Calculated properties

In3Ga9Al2 (Immm) / r2SCAN / interband contribution to ε2 at 3 eV 8.0 / interband contribution to ε2 at 5 eV 1.6
Au4 Ba3 Sb4 (C2/m, no. 12) / r2SCAN+rVV10 / reflectivity at 450 nm 44 % / reflectivity at 550 nm 47 % / reflectivity at 633 nm 48 % / reflectivity at 650 nm 48 %
Au3 Mg2 Sn1 Sr3 (Amm2, no. 38) / r2SCAN / interband contribution to ε2 at 3 eV 6.7 / interband contribution to ε2 at 5 eV 5.2
Cs1 Na1 S3 Ti1 (C2/c, no. 15) / r2SCAN+rVV10 / average partial charge on cesium by Bader partitioning 0.81 e / average partial charge on sodium by Bader partitioning 0.86 e / average partial charge on titanium by Bader partitioning 1.85 e / average partial charge on sulfur by Bader partitioning -1.17 e